First-principles data

crystal; system; method; total spin-up minus spin-down population of the La atoms [electrons]; total spin-up minus spin-down population of the O atoms [electrons]; total spin-up minus spin-down population of the Y atoms [electrons]
A-La2O3; Y_{La}–V_{O}, net charge +1, electron spin 1/2, host O site with 6 bonds to La averaging 2.73 Å, symmetry close to Cs; r2SCAN on HSE06 geometries; 0.62; 0.27; 0.10